Q: What does r2SCAN+U give for NaMgMn(PO4)2 (Cm) (element: Na)?
A: The energy above rivals once emptied of Na is 24 meV per atom.

Task: estimate the r²SCAN result for orthorhombic Na3Ni2(SO4)2F3 (Fmm2, No. 42) (element: Na).
Answer: energy above rivals once emptied of Na 170 meV per atom